Simulation summary

Within DFT-HSE06, Mg on Ga's site next to O on P's site in zinc-blende GaP (F-43m) (charge -1, spin 1/2, about Cs symmetry, nucleus: Ga with 4 P at 2.36 to 2.37 Å, 3.9 Å from the atom with the most spin) (remark: the isotropic part lacks core polarization) is found to have a principal value of A(⁶⁹Ga) closest to zero of 91.5 MHz, a gallium-69 hyperfine parameter along the principal axis of second-strongest coupling of 93.3 MHz and a largest-magnitude principal value of the ⁶⁹Ga hyperfine tensor of 106 MHz.
A pair made of substitutional In on the Ga site and substitutional Cd on the Ga site (InGa–CdGa) in hexagonal gallium nitride (charge +1, spin 1, about C1 symmetry, nucleus: Ga with 4 N at 1.93 to 1.96 Å, 1.96 Å from the atom with the most spin) was studied in DFT-HSE06 (remark: the isotropic part lacks core polarization), where its principal value of A(⁶⁹Ga) closest to zero equals -43.1 MHz, its gallium-69 hyperfine parameter along the principal axis of second-strongest coupling equals -46.8 MHz and its largest-magnitude principal value of the ⁶⁹Ga hyperfine tensor equals -47.4 MHz.